DFT results

Zr3GeO8 (space group No. 10), same cell size and shape as Sn3GeO8 | DFT (PBE) | mean NN distance: 2.004 Å | average of the 6 shortest interatomic distances from the Zr site: 2.085 Å
beta-Si3N4 (space group P63/m), -0.8% biaxial strain in the (0001) plane | r2SCAN meta-GGA | static dielectric constant ε0: 7.7 [expt.: unstrained Si3N4 (P63/m): static permittivity = 7.9 (ceramic, hot-pressed, at 10 GHz)]
Al4AsSb3 (space group No. 160), +3% biaxial strain in (0001), no Poisson relaxation | DFT (PBE) | calculated minimum direct energy gap: 0.211 eV
Li2ZrTeO6 (space group R3), -0.8% biaxial strain in the (0001) plane | r²SCAN+D3(BJ)-ATM+SOC | conduction-band effective mass: 0.79 m0
ZnMnS2 (space group No. 156) | MACE-MPA-0 (machine-learned potential) | E_form: -0.67 eV/atom
La2BiAlO6 (space group No. 123) | r2SCAN meta-GGA | volume: 14.1 Å³/atom
tetragonal barium titanate (space group No. 99) | LAK | conduction-band effective mass: 0.72 m0 [expt.: electron mass = 6.5 m_e]
WMoS4 (space group No. 187) | GFN1-xTB (tight binding) (remark: doubtful: it relaxed to a cell whose proportions differ from the given one's by over 8%) | hole effective mass (harmonic mean over directions): 0.727 m0